When O trapped at a vacancy in Ir [Fm-3m] is calculated with r²SCAN+rVV10 on rescaled r²SCAN geometries (remark: not checked against measurements), the log10 of the vacancy-to-host-atom ratio at which half of the oxygen is trapped at 100 °C is -29.6, the log10 of the vacancy-to-host-atom ratio at which half of the oxygen is trapped at 400 °C is -16.8 and the log10 of the vacancy-to-host-atom ratio at which half of the oxygen is trapped at 800 °C is -10.9. When O bound to the Al vacancy in ScAl [Pm-3m, no. 221] is calculated with PBEsol on rescaled r²SCAN geometries (remark: not checked against measurements), the log10 of the vacancy-to-host-atom ratio at which half of the oxygen is trapped at 100 °C is -8.3, the log10 of the vacancy-to-host-atom ratio at which half of the oxygen is trapped at 400 °C is -4.8 and the log10 of the vacancy-to-host-atom ratio at which half of the oxygen is trapped at 800 °C is -3.2. When O bound to the C vacancy in tungsten monocarbide [P-6m2, no. 187] is calculated with r²SCAN+rVV10 on rescaled r²SCAN geometries (remark: not checked against measurements), the log10 of the vacancy-to-host-atom ratio at which half of the oxygen is trapped at 100 °C is -92.7, the log10 of the vacancy-to-host-atom ratio at which half of the oxygen is trapped at 400 °C is -51.7 and the log10 of the vacancy-to-host-atom ratio at which half of the oxygen is trapped at 800 °C is -32.8. When O bound to the Cu vacancy in copper dialuminide [I4/mcm, no. 140] is calculated with r²SCAN+rVV10 on rescaled r²SCAN geometries (remark: not checked against measurements), the log10 of the vacancy-to-host-atom ratio at which half of the oxygen is trapped at 100 °C is -2.8, the log10 of the vacancy-to-host-atom ratio at which half of the oxygen is trapped at 400 °C is -2.0 and the log10 of the vacancy-to-host-atom ratio at which half of the oxygen is trapped at 800 °C is -1.7. When O bound to the Si vacancy in titanium monosilicide [Pnma, no. 62] is calculated with r²SCAN+rVV10 on rescaled r²SCAN geometries (remark: not checked against measurements), the log10 of the vacancy-to-host-atom ratio at which half of the oxygen is trapped at 100 °C is -45.0, the log10 of the vacancy-to-host-atom ratio at which half of the oxygen is trapped at 400 °C is -25.1 and the log10 of the vacancy-to-host-atom ratio at which half of the oxygen is trapped at 800 °C is -15.8. We ran r²SCAN+rVV10 on rescaled r²SCAN geometries on O trapped at a vacancy of Nb in NbAl3 [I4/mmm] (remark: not checked against measurements) and found that its log10 of the vacancy-to-host-atom ratio at which half of the oxygen is trapped at 100 °C is -27.2, its log10 of the vacancy-to-host-atom ratio at which half of the oxygen is trapped at 400 °C is -15.4 and its log10 of the vacancy-to-host-atom ratio at which half of the oxygen is trapped at 800 °C is -9.8.